DFT results

pristine W(110), reaction Hf(NMe2)4 → C8H23HfN4* + H* (by C-H scission; Hf(NMe2)4 = tetrakis(dimethylamido)hafnium) at a full inhibitor layer of 1,2-ethanedithiol (bound by ethanedithiol → C2H4* + 2 S* + H2; 2.0 per nm²), 1.48 nm² slab cell, gas phase at 10 Pa by transition-state theory on rev-vdW-DF2//r²SCAN+rVV10 (remark: not checked against measurements; the inhibitors move aside, over an unknown barrier; with estimated vibrations) => Arrhenius parameter Ea for the rate constant from the adsorbed state at 250 °C 0.36 eV, decadic logarithm of the rate coefficient in s⁻¹ for reaction out of the adsorbed state at 250 °C 9.6, lg(k_rev/s⁻¹), T = 250 °C 7.7, log10 of the reaction probability at 250 °C -5.1
amorphous SiO2 with 4.1 OH/nm², reaction O-H* + Hf(MeCp)2Me2 → O-Hf(MeCp)2Me* + CH4 (Hf(MeCp)2Me2 = dimethylbis(methylcyclopentadienyl)hafnium) at a full inhibitor layer of bis(dimethylamino)dimethylsilane (bound by SiMe2(NMe2)2 + H* → SiC4H12N* + C2H7N; 2.1 per nm²), less one molecule per cell,, 1.45 nm² slab cell, gas phase at 10 Pa by transition-state theory on rev-vdW-DF2//r²SCAN+rVV10 (remark: not checked against measurements; one patch of a glass that a learned potential made; the reference layer relaxed to a lower form; the slab has a lower form; with estimated vibrations) => Arrhenius parameter Ea for the rate constant from the adsorbed state at 250 °C 0.87 eV, decadic logarithm of the rate coefficient in s⁻¹ for reaction out of the adsorbed state at 250 °C 3.5, lg(k_rev/s⁻¹), T = 250 °C -8.3, log10 of the reaction probability at 250 °C -8.2
a-Si3N4 surface bearing 4.3 NH2 groups and 4.3 NH groups per nm², reaction [C5H7O2]* + Ru(chd)(CO)3 → [C5H7O2]Ru(chd)(CO)2* + CO (Ru(chd)(CO)3 = tricarbonyl(1,3-cyclohexadiene)ruthenium) at a full inhibitor layer of acetylacetone (enol) (bound by Hacac + NH2* → C5H7O2* + NH3; 3.4 per nm²), less one molecule per cell,, 1.16 nm² slab cell, gas phase at 10 Pa by transition-state theory on r²SCAN+rVV10 (remark: not checked against measurements; a lower path may exist; from a constrained structure, not a true saddle; its edge-sharing tetrahedra may be unusually reactive; one patch of a glass that a learned potential made; the slab has a lower form; with estimated vibrations) => Arrhenius parameter Ea for the rate constant from the adsorbed state at 250 °C 1.86 eV, log10 of the prefactor of the reaction from the adsorbed state in s⁻¹ at 250 °C 13.4, decadic logarithm of the rate coefficient in s⁻¹ for reaction out of the adsorbed state at 250 °C -4.5, lg(k_rev/s⁻¹), T = 250 °C 9.1, log10 of the reaction probability at 250 °C -16.0
amorphous Al2O3 with 7.2 OH/nm², reaction O-H* + Ru(C6H6)(chd) → O-Ru(C6H6)(chd·H)* (Ru(C6H6)(chd) = (benzene)(1,3-cyclohexadiene)ruthenium), 1.11 nm² slab cell, gas phase at 10 Pa by transition-state theory on optB88-vdW//r²SCAN+rVV10 (remark: r2SCAN+rVV10 missed its lab check on sticking probabilities; a lower path may exist; includes a surface proton's move; one patch of a glass that a learned potential made; other bonds change too; the slab has a lower form) => Arrhenius parameter Ea for the rate constant from the adsorbed state at 250 °C 0.84 eV, decadic logarithm of the rate coefficient in s⁻¹ for reaction out of the adsorbed state at 250 °C 3.1, log10 of the forward rate per site in s⁻¹ at 250 °C, ignoring the reverse reaction -0.7
bare Cu(111), reaction Hf(NMe2)4 → C8H23HfN4* + H* (by C-H scission; Hf(NMe2)4 = tetrakis(dimethylamido)hafnium) at a full inhibitor layer of (dimethylamino)dimethyl(octyl)silane (bound by SiMe2(nOct)(NMe2) → SiC12H28N* + ½ H2; 1.3 per nm²), less one molecule per cell,, 1.48 nm² cell, gas at 10 Pa by transition-state theory on optB88-vdW//r²SCAN+rVV10 (remark: not checked against measurements; with estimated vibrations) => Arrhenius parameter Ea for the rate constant from the adsorbed state at 250 °C 0.82 eV, decadic logarithm of the rate coefficient in s⁻¹ for reaction out of the adsorbed state at 250 °C 5.2, lg(k_rev/s⁻¹), T = 250 °C 12.2, log10 of the reaction probability at 250 °C -2.6